Calculated properties

| Compound | Space group | Functional | Result |
|---|---|---|---|
| Cu2MgGeSe4 | Pmn21 | HSE | calculated E_g (direct) 1.40 eV; calculated band-gap energy (incl. SOC) 1.35 eV; density 4.88 g/cc; formation energy ΔE_cp relative to the most competing phases -4 meV atom⁻¹ |
| K2NiF4-type dicalcium silicate | - | HSE | calculated E_g (direct) 6.95 eV |
| LiAgO | I4/mmm | HSE | calculated E_g (direct) 3.03 eV; calculated band-gap energy (incl. SOC) 2.39 eV; density 5.42 g/cc; formation energy ΔE_cp relative to the most competing phases -30 meV atom⁻¹ |
| GaFeMnO4 | Imma | HSE | calculated E_g (direct) 2.07 eV; calculated band-gap energy (incl. SOC) 2.06 eV |
| Ru8MgSr7F48 | P1 | HSE | calculated E_g (direct) 2.44 eV |
| GaZnAgSe3 | C222 | HSE | calculated E_g (direct) 1.29 eV; calculated band-gap energy (incl. SOC) 1.20 eV |
| HfMnBr6 | R3 | HSE | calculated E_g (direct) 3.85 eV |
| Ba3Pb2MgO8 | Pm | r²SCAN | calculated E_g (direct) 1.73 eV |